Calculated properties

1. monoclinic HfO2 [P21/c], Mg on Hf's site next to Zr on Hf's site, charge 0: r²SCAN Bader charge of Hf (one atom 4.3 Å from the defect's centre) 2.65 e, Bader charge of O (one atom 4.8 Å from the defect's centre) -1.31 e